{"formula": "α-cristobalite SiO2(101) with a single-silanol density of 4.9 nm⁻²", "case": "band of the Si-O stretch of OH bonded to Si (the higher in wavenumber of 2 such; one mode per cell) at the reacting site after the step Mg-O-H* + Hf(NMe2)4 → Mg-O-Hf(NMe2)3* + HNMe2 (earlier: MgCp2 binds at O-H and loses Cp as CpH, then H2O replaces the grafted group's Cp with OH, releasing CpH), 1.6 nm² cell", "xc": "r²SCAN+rVV10", "remark": "such values missed their lab check in r2SCAN+rVV10; the product may have lower forms", "harm. freq. [1/cm]": 997, "harmonic wavenumber with deuterium substituted for hydrogen [1/cm]": 991}
{"formula": "MoSi2", "sg": "I4/mmm", "case": "V migration by the interstitial mechanism", "xc": "RPBE on r²SCAN geometries", "remark": "not checked against measurements; may not be converged with the cell's size", "highest saddle-point energy along the V diffusion path relative to bulk V [eV]": 6.40}